Simulation summary

When a neutral native Mg interstitial in KMg4Bi3 [P4/mmm] (pure-element reservoirs, 32-atom supercell) is calculated with LAK (remark: doubtful: it includes the strain energy of another functional's geometry), the defect formation energy is 1.26 eV.
When neutral Be on the Cu site in BeCu2Cl4 [I-42m] (pure-element reservoirs, 35-atom supercell) is calculated with BEEF-vdW (remark: doubtful: it includes the strain energy of another functional's geometry), the defect formation energy is 0.98 eV.
When a neutral missing Rh atom in RhPdNi2Ge2 [P4mm] (pure-element reservoirs, 24-atom supercell) is calculated with r²SCAN, the defect formation energy is 1.16 eV.
When neutral Si on the Hf site in HfCoSi [Pnma] (pure-element reservoirs, 24-atom supercell) is calculated with r2SCAN+rVV10 (remark: doubtful: it includes the strain energy of another functional's geometry), the defect formation energy is 3.43 eV.